formula, case, functional, remark, "TS energy shift, covered minus clean surface, gas-referenced [eV]"
elementary step Ir(acac)(CO)2* → Ir(CH3C(O)CC(CH3)O)(CO)2* + H* on B-precovered Ir(211) (2.2 B/nm²), "1.82 nm² cell, acac: acetylacetonate", r²SCAN+rVV10//rev-vdW-DF2, the same calculation in rev-vdW-DF2 missed its lab check on clean surfaces' barriers; it binds differently on the clean surface, 0.86
the reaction Ru(tmm)(CO)3* + O* → Ru(CH2C(CH)CH2)(CO)3* + OH* on Ru(10-15) precovered with 8.9 O per nm², "1.69 nm² cell, tmm: trimethylenemethane", optB88-vdW//rev-vdW-DF2, "the same calculation in rev-vdW-DF2 missed its lab check on clean surfaces' barriers; the layer has a lower arrangement that the search missed; the barrier may be far too high, as the path may not begin at the reactant's lowest pose; the layer rearranges into a higher form than its reference, and a lower one may exist; the search may have missed a lower arrangement of the layer; the clean surface's cell may differ in width; the clean surface's value is doubtful", 2.87
bond scission step Ni(CH2CHCH2)2* → Ni(CH2CHCH2)(CH2CHCH)* + H* on the Ni/Si-terminated (111) facet of NiSi at an initial coverage of 5.2 Cl* per nm², in-plane cell area 1.16 nm², rev-vdW-DF2, "this method missed its lab check on clean surfaces' barriers; the barrier may be too high, as the path starts above the reactants' lowest state; the layer rearranges into a higher form than its reference, and a lower one may exist; the search may have missed a lower arrangement of the layer; it binds differently on the clean surface", 1.53
Al(CH3)2Cl(ad) → Al(CH3)2(ad) + Cl(ad) on Al/Co-terminated CoAl(110) precovered with PF3 at 3.3 × 10¹⁴ cm⁻², in-plane cell area 0.91 nm², RPBE//rev-vdW-DF2, the saddle is mainly another motion than the bond's breaking; the clean surface's value is doubtful; the top lies below the separated reactants or products, 0.96
reaction H2O* + F* → HF* + OH* on Rh(111) precovered with 11.9 F per nm², in-plane cell area 1.01 nm², optB88-vdW//rev-vdW-DF2, "the same calculation in rev-vdW-DF2 missed its lab check on clean surfaces' barriers; the barrier may be too low, as DFT didn't follow the whole path; it binds differently on the clean surface", 1.07
"bond-breaking step SiH4* → SiH3* + H* on silicon-precovered molybdenum (321), 5.4 Si nm⁻²", in-plane cell area 1.11 nm², r²SCAN+rVV10//rev-vdW-DF2, the same calculation in rev-vdW-DF2 missed its lab check on clean surfaces' barriers; the clean surface's value is doubtful, 0.78
reaction Ru(C6H6)(chd)* → Ru(chd)* + C6H6* on Al-terminated RuAl(100) precovered with 4.3 C2H5 per nm², "1.61 nm² cell, chd: 1,3-cyclohexadiene", r²SCAN+rVV10//rev-vdW-DF2, "the same calculation in rev-vdW-DF2 missed its lab check on clean surfaces' barriers; the barrier may be too high, as the path starts above the reactants' lowest state; the saddle has no imaginary mode on a rigid slab; the clean surface's value is doubtful", 0.21
the reaction H2* + Cl* → HCl* + H* on Si-terminated MnP-type RhSi(011) (axes b < a < c) precovered with 8.8 Cl per nm², 1.58 nm² cell, RPBE//rev-vdW-DF2, it binds differently on the clean surface, 1.15
dissociation of adsorbed TaI5 into TaI4* and I* on Si-terminated TaSi2(10-12) bearing 3.9 N(CH3)2 per nm², in-plane cell area 1.53 nm², optB88-vdW//rev-vdW-DF2, the same calculation in rev-vdW-DF2 missed its lab check on clean surfaces' barriers; the surface itself rearranges; the clean surface was searched harder than the layer; it binds differently on the clean surface; the clean surface's value is doubtful, 1.88
H loss from SiH2Cl2* to give SiHCl2* and H* on the Si-terminated (111) facet of NiSi2 already carrying 8.7 Cl adatoms per nm², in-plane cell area 1.15 nm², optB88-vdW//rev-vdW-DF2, the same calculation in rev-vdW-DF2 missed its lab check on clean surfaces' barriers; the surface itself rearranges; it binds differently on the clean surface, 1.55
reaction Co(iPr-amd)2* → Co(CH3CH(CH3)NC(CH2)NCH(CH3)CH3)(iPr-amd)* + H* on Si-terminated CoSi2(111) precovered with 4.0 CH3 per nm², "1.49 nm² cell, iPr-amd: N,N'-diisopropylacetamidinate", RPBE//rev-vdW-DF2, "the clean surface was searched harder than the layer; may be bound too weakly, as this method favours another spin; it binds differently on the clean surface", 0.96
H loss from Si3H8* to give SiH3SiHSiH3* and H* on the Si-terminated (110) facet of Mo3Si already carrying 8.9 Cl adatoms per nm², in-plane cell area 1.35 nm², rev-vdW-DF2, "this method missed its lab check on clean surfaces' barriers; the saddle has no imaginary mode on a rigid slab; the layer rearranges into a higher form than its reference, and a lower one may exist; the barrier may be too low, as DFT didn't follow the whole path; the saddle is mainly another motion than the bond's breaking; it binds differently on the clean surface", 3.51
"Si3H8(ads) → SiH3SiH2SiH2(ads) + H(ads) on Si-terminated IrSi(011), axes b < a < c, at an F precoverage of 5.1 nm⁻²", in-plane cell area 1.57 nm², RPBE//rev-vdW-DF2, the clean surface's value is doubtful, 0.05
H* elimination from adsorbed Ni(iPr-amd)2 to give Ni(CH3CH(CH3)NC(CH3)NC(CH3)CH3)(iPr-amd)* on Al/Ni-terminated NiAl(110) precovered with 1.8 CH3CH(CH2)CH3/nm², "1.64 nm² cell, iPr-amd: N,N'-diisopropylacetamidinate", optB88-vdW//rev-vdW-DF2, the same calculation in rev-vdW-DF2 missed its lab check on clean surfaces' barriers; the clean surface was searched harder than the layer; it binds differently on the clean surface, 0.12
SiH3N(CH3)2* → SiH2N(CH3)2* + H* on Si-terminated C54-TiSi2(111) with preadsorbed CH3 at 8.8 nm⁻², in-plane cell area 1.36 nm², RPBE//rev-vdW-DF2, "the barrier may be far too high, as the path may not begin at the reactant's lowest pose; the surface itself rearranges; the layer rearranges into a higher form than its reference, and a lower one may exist; may include a further rebuilding of the surface; it binds differently on the clean surface", 2.27
H loss from CHC* to give C2* and H* on the Si-terminated (10-12) facet of NbSi2 already carrying 11.7 Si adatoms per nm², in-plane cell area 1.53 nm², RPBE//rev-vdW-DF2, "the layer has a lower arrangement that the search missed; the barrier may be too high, as the path starts above the reactants' lowest state; the surface itself rearranges; a lower path, on which other bonds change too, may exist", 1.16
the reaction Cu(P(CH3)3)(acac)* → Cu(CH3C(O)CHC(CH2)O)(P(CH3)3)* + H* on Al-terminated θ-CuAl2(001) precovered with 16.4 H per nm², "1.83 nm² cell, acac: acetylacetonate", rev-vdW-DF2, "this method missed its lab check on clean surfaces' barriers; the surface itself rearranges; the layer rearranges into a higher form than its reference, and a lower one may exist; may include a further rebuilding of the surface; a lower path, on which other bonds change too, may exist; the clean surface was searched harder than the layer", 1.86
decomposition of Rh(CH2CHCH2)(CO)2* to Rh(CO)2* + CH2CHCH2* on the (110) face of RhAl terminated by both aluminum and rhodium and carrying 15.8 Al adatoms per square nanometer, in-plane cell area 1.01 nm², r²SCAN+rVV10//rev-vdW-DF2, the same calculation in rev-vdW-DF2 missed its lab check on clean surfaces' barriers; the surface itself rearranges; DFT didn't follow the whole path; the saddle is mainly another motion than the bond's breaking; it binds differently on the clean surface, 1.01